First-principles data

* RbAlSe2 (C2/c): HSE12s onset of strong absorption (10 per μm) 4.689 eV, reflectance at 589 nm 12.04 %, refractive index at 589 nm 2.063, extinction coefficient at 589 nm 0.000, refractive index at 193 nm 2.728, extinction coefficient at 193 nm 1.317
* MgO₄Se (I4̄, no. 82), vanadium incorporated on the Se sublattice, 1 out of 8: BLYP theoretical widest gap near the Fermi level 3.676 eV, theoretical gap between filled and empty levels 0.000 eV
* Au₄Si (C222₁, no. 20), Ge incorporated on the Si sublattice, 1 out of 6: vdW-DF-C09 (remark: doubtful: it includes the strain energy of another functional's geometry) substitution energy 0.59 eV
* GaTi (P1̄, no. 2): DFT-r2SCAN lattice constant a 3.680 Å, lattice constant b 3.680 Å, lattice constant c 9.980 Å
* BiIn₄Te₃ (I4/mmm, no. 139), neutral In-site vacancy (next to 1 Bi and 5 Te), 32 atoms per supercell: DFT-HSE06 density of states within about 0.4 eV of the Fermi level 0.283 states/eV per atom
* La₂O₂Sn₃Y₄ (101) surface (I4/mmm, no. 139), 13.7 Å thin film: MACE-MPA-0 (machine-learned potential) surface energy 0.80 J/m2
* Ru₄Ta₅W (P4/mmm, no. 123): SOGGA (remark: doubtful: it includes the strain energy of another functional's geometry) formation energy -0.25 eV/atom
* 2H-WTe2 (P63/mmc), Na substituting for W, 1 in 8: vdW-DF (remark: doubtful: it includes the strain energy of another functional's geometry) substitution energy 0.56 eV
* epsilon-NTi₂, Cd incorporated on the Ti sublattice, 1 out of 16: r2SCAN+SOC density of states within about 0.4 eV of the Fermi level 0.530 states/eV per atom
* Hf2BiSb5 (Cm): DFT-PBEsol volume 24.5 Å³/atom
* GaInNa₂Se₄ (I4̄, no. 82): BEEF-vdW hole mass (harmonic mean over directions) 0.534 m_e
* Co₂MgV (110) surface (P4/mmm, no. 123), 6.1 Å thin film: r2SCAN+rVV10 (remark: doubtful) work function 4.51 eV
* ZnGa2S2Se2 (P1): DFT-r2SCAN theoretical band gap 2.36 eV
* BiSb₂ScTe₆ (R3m, no. 160): r2SCAN+D3(BJ) lattice constant a 4.262 Å, lattice constant c 62.17 Å
* AgAuBiInSn (P3m1, no. 156): PET-MAD-S 1.6 (machine-learned potential) volume 28.2 Å³/atom
* Al₆TaTi₅ (Cmmm, no. 65), vanadium incorporated on the Ti sublattice (next to 8 Al, 1 Ta and 3 Ti), 1 out of 15: HISS density of states within about 0.4 eV of the Fermi level 0.433 states/eV per atom
* Hf2TaSnS8 (P3m1): r2SCAN+D3(BJ) density of states within about 0.4 eV of the Fermi level 0.195 states/eV per atom
* N₂TiZn (I4̄2d, no. 122), neutral Zn on the Ti site, pure-element reservoirs, 40-atom supercell: r2SCAN+D3(BJ)-ATM formation energy 7.03 eV
* BCuIr (100) surface (Fdd2, no. 43), 8.6 Å thin film: DFT-r2SCAN work function 5.04 eV
* CoNi₂Pt₃ (C2/m, no. 12): PBEsol+DMFT theoretical band gap 0.00 eV
* Pt₂SnY (101̄0) surface (P6₃/mmc, no. 194), 7.8 Å thin film: SevenNet-l3i5 (machine-learned potential) surface energy 1.25 J/m2
* AgAu₁₂Pt₃ (P4/mmm, no. 123): SG4 density of states within about 0.4 eV of the Fermi level 0.371 states/eV per atom
* BBe₂F₂H₄NO₃ (R3, no. 146), Sn incorporated on the B sublattice, 1 out of 4: rVV10 substitution energy 5.23 eV
* MoIr7 (Fm-3m), neutral Mo-on-Ir antisite (next to 12 Ir), 32-atom cell, Ir-rich: DFT-PBEsol (remark: doubtful) formation energy 0.04 eV
* Fe₄ScSi₂ (001) surface (P4₂/mnm, no. 136), 5.6 Å thin film: PBEsol+DMFT largest lasting moment of a d shell in the paramagnet 1.567 μB, largest instantaneous moment of a d shell 2.239 μB, mass enhancement of the quasiparticles 2.987
* MgPd₉Zn₂ (P4/mmm, no. 123), Al incorporated on the Zn sublattice, 1 out of 8: DFT-HSE06 density of states within about 0.4 eV of the Fermi level 0.636 states/eV per atom
* Pd₂Sn₃Y₃ (P31m, no. 157), Co incorporated on the Pd sublattice, 1 out of 6: DFT-HSE06 substitution energy 2.39 eV
* Ag₃Pd₅ (Cmmm, no. 65): DFT-r2SCAN volume 15.7 Å³/atom
* NaNiO2 (Pmmn), (100) surface, 11.2 Å film: mBEEF work function 4.40 eV
* LuRhSn (P31m), Cu substituting for Rh (next to 6 Lu and 3 Sn), 1 in 9: PET-MAD-S 1.6 (machine-learned potential) substitution energy 1.11 eV
* S₆Se₂Sn₃Ti (P3m1, no. 156), In incorporated on the Sn sublattice (site 3 of 3), 1 out of 12: r2SCAN+D3(BJ)-ATM (remark: doubtful: the moment doesn't fit the electron count, so bands are partly filled on this k-mesh) net spin moment of the cell 0.778 μB, largest spin moment on one atom 0.183 μB
* O₃RuSr (I4/mcm, no. 140), Zr incorporated on the Sr sublattice, 1 out of 8: PBEsol+DMFT largest lasting moment of a d shell in the paramagnet 1.048 μB, largest instantaneous moment of a d shell 1.741 μB